First-principles data

compound & symmetry & functional & result \\
\hline
TiFeIrSn & F-43m & r²SCAN & imaginary dielectric function ε$_{2}$ (interband only) at 3 eV 21; imaginary dielectric function ε$_{2}$ (interband only) at 5 eV 12 \\
AgV$_{4}$Se$_{8}$ & C2/m & r²SCAN & computed band gap E$_{g}$ 0.00 eV \\